silicon (100)-(2×1) surface, dimer dangling bonds each saturated by one H, reaction Si-H* + SiMe3(OMe) → Si-SiMe3* + MeOH (ligand exchange on a hydrogen-ended surface), A = 1.18 nm² per surface cell by rev-vdW-DF2//r2SCAN+rVV10 (remark: not checked against measurements) -> pre-reaction adsorption energy, negative when bound -0.35 eV, reaction energy ΔE, separated reactants → separated products 0.57 eV, E_rxn with the gaseous product still adsorbed, relative to the separated reactants 0.33 eV, desorption energy of the volatile product 0.23 eV
α-cristobalite SiO2(101) with 4.9 single silanols per nm², reaction O-WF5* + NH3 → O-WF4(NH2)* + HF (co-reactant's ligand exchange; following O-H* + WF6 → O-WF5* + HF; the grafted W is bonded to one O of the surface), 1.63 nm² cell by rev-vdW-DF2//r2SCAN+rVV10 (remark: not checked against measurements) -> pre-reaction adsorption energy, negative when bound -0.66 eV, energy of the separated products relative to the separated reactants, at the best site found 0.31 eV